Calculations on Al₂Ga₂SnAs₂Se (space group C2, monoclinic) with r2SCAN0 yield an energy of mixing from Ga4SnAs2Se and Al4SnAs2Se in the I-42m structure of -0.622 meV/atom.